Computed values

1. MnCoPtNi in Imma, no. 74, -3% isotropic strain within the (001) plane: MACE-MPA-0 (machine-learned potential) volume 12.5 Å³/atom